Computed values

RS-DDH gives the P_N defect in rhombohedral Ca3GeN3 (R-3, no. 148) (1/12 substitution) a computed widest band gap in the vicinity of the Fermi level of 1.508 eV and a computed E_gap (HOMO-LUMO) of 1.508 eV. DFT (PBEsol) gives the P_As defect in tetragonal Ag2AsCuSe4 (I-4, no. 82) (1/5 substitution) a computed widest band gap in the vicinity of the Fermi level of 0.207 eV and a computed E_gap (HOMO-LUMO) of 0.000 eV. DFT (PBEsol) gives Se substituting for As in MgHgSi2As4 (I-4) (1 in 20) a computed widest band gap in the vicinity of the Fermi level of 0.627 eV and a computed E_gap (HOMO-LUMO) of 0.000 eV. HSE06 hybrid DFT gives the V_S[0] defect (site 5 of 5) in a sheet of Mo2S5TeW (27-atom host supercell) a computed widest band gap in the vicinity of the Fermi level of 1.442 eV and a computed E_gap (HOMO-LUMO) of 1.442 eV. M06-2X gives a neutral Si vacancy (site 6 of 7) in GeSi13 (Imm2) (70-atom cell) a computed widest band gap in the vicinity of the Fermi level of 1.781 eV and a computed E_gap (HOMO-LUMO) of 1.781 eV. r2SCAN+D3(BJ) predicts that the S_Se defect in rhombohedral Sb4SeTe5 (R3m, no. 160) (1/4 substitution) has a computed widest band gap in the vicinity of the Fermi level of 0.298 eV and a computed E_gap (HOMO-LUMO) of 0.298 eV. DFT (PBEsol) predicts that hexagonal BrCl2Rb (P63/mmc, no. 194) has a computed widest band gap in the vicinity of the Fermi level of 2.502 eV and a computed E_gap (HOMO-LUMO) of 2.502 eV. r2SCANh gives monoclinic GeO8Sc4 (C2/m, no. 12) a computed widest band gap in the vicinity of the Fermi level of 4.923 eV and a computed E_gap (HOMO-LUMO) of 4.923 eV. HLE17 gives the Se_S defect (5-fold site) in orthorhombic Na2PdS2 (Cmc21, no. 36) (1/20 substitution) a computed widest band gap in the vicinity of the Fermi level of 1.280 eV and a computed E_gap (HOMO-LUMO) of 1.280 eV. When undoped LiNbO3 (R3c) is measured, the optical gap is 3.8 eV (optical absorption). r2SCAN meta-GGA predicts that the Rh_Li defect in ferroelectric LiNbO3 (R3c, no. 161) (1/14 substitution) has a computed widest band gap in the vicinity of the Fermi level of 1.465 eV and a computed E_gap (HOMO-LUMO) of 1.465 eV. HSE06 hybrid DFT predicts that the H_i[0] defect in trigonal Br6HgRbSc (P312, no. 149) (27-atom host supercell) (remark: doubtful: a missing or small moment may come from starting with too little spin, or none) has a computed widest band gap in the vicinity of the Fermi level of 2.461 eV and a computed E_gap (HOMO-LUMO) of 0.000 eV. HSE06 hybrid DFT predicts that NbMo2ReTe8 (Pmm2) has a computed widest band gap in the vicinity of the Fermi level of 1.014 eV and a computed E_gap (HOMO-LUMO) of 1.014 eV.